Computed values

| compound | symmetry | system | functional | remark | calculated smallest direct gap [eV] |
|---|---|---|---|---|---|
| monoclinic CdSbO2Cl(110) slab | P2_1/m | 6.6 Å thin film | DFT (PBEsol) | - | 2.794 |
| trigonal K2PdNiH6 | P-3m1 | - | hybrid DFT (HSE06) | doubtful | 0.300 |
| monoclinic In3Ga2As4Sb(010) slab | Cm | 8.5 Å thin film | hybrid DFT (HSE06) | - | 1.573 |
| trigonal Pb2CdSTe2(11-20) slab | P-3m1 | 13.0 Å thin film | HISS+SOC | doubtful: the cells may differ in a second way, such as a distortion that only some of them made, so their differences needn't come from the stated change | 1.684 |
| triclinic RbSbF3Br(010) slab | P-1 | 6.8 Å thin film | HISS | - | 5.607 |
| tetragonal Al2AsBi(110) slab | I-42d | 6.4 Å thin film | HSE12+SOC | - | 0.597 |
| rhombohedral Cu2SnBr6 | R-3 | - | DFT (LDA) | - | 0.317 |
| ullmannite-type IrSbSe(001) slab | P2_13 | 6.2 Å thin film | evGW0@PBEsol | - | 0.911 |